SevenNet-0 (machine-learned potential) gives PdIn₂ (space group I4/mcm) (remark: without LO-TO splitting) a highest zone-center phonon of 165 cm-1.

DFT (PBEsol) gives KRbH₂I₄ (space group I422) a longitudinal speed of sound in a polycrystal of 2.142 km/s, a transverse speed of sound in a polycrystal of 1.182 km/s and an elastic Debye temperature of 119.6 K.

r²SCAN+rVV10 gives BaBi₂S₄ (space group R3̄m) (remark: without LO-TO splitting) a highest zone-center phonon of 267 cm-1.

r2SCAN meta-GGA predicts that Mg₂Pd₃Sb (space group P3̄m1) has a resistivity at 300 K of 17.4 μΩ cm.